Computed values

alpha-N4Si3, C at the N position (site 3 of 4), site fraction 1/16
functional: MACE-MPA-0 (machine-learned potential)
substitution energy: 2.79 eV

Sc3InN4 [Cmmm], Mg substituting for In, 1 in 4
functional: LDA
remark: doubtful: it includes the strain energy of another functional's geometry
substitution energy: -1.06 eV

Ca3NSb [No. 221], Se at the Sb position, site fraction 1/7
functional: PBEsol
substitution energy: -0.19 eV

GaAl3PSb2As [Pm], Ge substituting for Sb (next to 4 Al), 1 in 8
functional: vdW-DF-cx
remark: doubtful: it includes the strain energy of another functional's geometry
substitution energy: 0.74 eV

BaMn2P2 [No. 139], Se at the P position, site fraction 1/10
functional: revPBE
remark: doubtful: it includes the strain energy of another functional's geometry
substitution energy: 0.64 eV

GeO4Ti [No. 30], Bi at the Ti position, site fraction 1/4
functional: LDA
substitution energy: 8.58 eV

C2SiTi [No. 160], N at the C position (next to 1 Si and 3 Ti), site fraction 1/14
functional: r2SCAN
substitution energy: -2.41 eV

MoN3W2 [No. 8], vanadium at the Mo position, site fraction 1/6
functional: PET-MAD-S 1.6 (machine-learned potential)
substitution energy: -2.08 eV

La3ScGe3 [P-6m2], Zr substituting for Sc, 1 in 4
functional: PET-OMat-S (machine-learned potential)
substitution energy: 0.64 eV

AlBi2FeO6 [No. 146], Pb at the Bi position (site 2 of 2), site fraction 1/6
functional: PBE
substitution energy: 0.97 eV

AsGa2InP2 [No. 44], Sn at the As position, site fraction 1/5
functional: MACE-MPA-0 (machine-learned potential)
substitution energy: 1.16 eV

Li2BrCl [Imma], S substituting for Br (site 1 of 2), 1 in 8
functional: PBEsol
substitution energy: 2.81 eV

TiSi3O8 [Immm], N substituting for O (site 2 of 3), 1 in 24
functional: r2SCAN+rVV10
remark: doubtful: it includes the strain energy of another functional's geometry
substitution energy: 4.84 eV

RuSiW [No. 157], Ge at the Si position (3-fold site), site fraction 1/9
functional: PBEsol
substitution energy: 1.11 eV

3C-SiC [F-43m], N substituting for C, 1 in 27
functional: MACE-MPA-0 (machine-learned potential)
substitution energy: -1.08 eV

Pd2Si [No. 62], Au at the Pd position (4-fold site), site fraction 1/16
functional: r2SCAN+rVV10
remark: doubtful: it includes the strain energy of another functional's geometry
substitution energy: 1.39 eV

GeO4Si [No. 113], Ga at the Ge position, site fraction 1/4
functional: revPBE+D3(BJ)
substitution energy: 0.82 eV

CdMgP4Sn2 [No. 82], Ag at the Cd position, site fraction 1/4
functional: PET-OMat-S (machine-learned potential)
substitution energy: 0.95 eV

W2MoSi6 [C2/m], As substituting for Si (next to 2 Mo, 5 Si and 3 W), 1 in 30
functional: SevenNet-l3i5 (machine-learned potential)
substitution energy: 1.26 eV

β-N4Sn3 [No. 176], C at the N position (site 2 of 2), site fraction 1/16
functional: PBEsol
substitution energy: 2.86 eV

AuCu3Sn4 [No. 164], Fe at the Cu position (next to 1 Au, 1 Cu and 6 Sn), site fraction 1/12
functional: PBEsol
substitution energy: 0.51 eV

PdPtSi2 [No. 26], As at the Si position (next to 4 Pd, 2 Pt and 2 Si), site fraction 1/16
functional: MACE-MPA-0 (machine-learned potential)
substitution energy: 0.66 eV

MgO2Zn [No. 26], Ag at the Mg position, site fraction 1/8
functional: SevenNet-l3i5+D3(BJ) (machine-learned potential)
substitution energy: 6.30 eV

Al2Ge2La [No. 164], Si at the Ge position, site fraction 1/12
functional: optB86b-vdW
remark: doubtful: it includes the strain energy of another functional's geometry
substitution energy: 0.16 eV

Al3Ga2 [No. 12], In at the Ga position, site fraction 1/12
functional: PBE
substitution energy: 0.48 eV

O4Sn3Zn [No. 25], F at the O position (next to 2 Zn), site fraction 1/16
functional: SevenNet-l3i5+D3(BJ) (machine-learned potential)
substitution energy: -0.55 eV

YN [P63/mmc], Si substituting for N, 1 in 24
functional: MACE-MPA-0 (machine-learned potential)
substitution energy: 4.94 eV

tetragonal InTe [I4/mcm], Al substituting for In (4-fold site), 1 in 16
functional: MACE-MPA-0 (machine-learned potential)
substitution energy: -0.35 eV

O8TiV3 [No. 65], P at the O position (site 3 of 3), site fraction 1/16
functional: r2SCAN
remark: doubtful
substitution energy: 5.46 eV

WN [P63mc], C substituting for N, 1 in 18
functional: r2SCAN
remark: doubtful: it includes the strain energy of another functional's geometry
substitution energy: 1.48 eV

diamond cubic Si [No. 227], P substitutional, site fraction 1/54
functional: PBE
substitution energy: 0.24 eV

Ba2H6LiNa [No. 225], Cd at the Na position, site fraction 1/4
functional: revTPSS
remark: doubtful: it includes the strain energy of another functional's geometry
substitution energy: 2.01 eV